Computed values

Crystal	System	Functional	Remark	Mo 3d5/2 core-electron binding energy (CEBE) from EF on a scale anchored to one measured line [eV]	Mo 3d5/2 BE shift from the substrate signal [eV]
pristine Mo(110)	surface Mo atom (bonded to H and 10 Mo, and to Ga of the adsorbate; 0.1 Å above the adsorbate-free surface's top heavy atom) beside intact adsorbed GaEt3, adsorption density 0.89 nm⁻²	RPBE ΔSCF on r2SCAN+rVV10 geometries	its lab check passed, but had no case like this; at best metastable, as a reacted form is lower	227.77	-0.13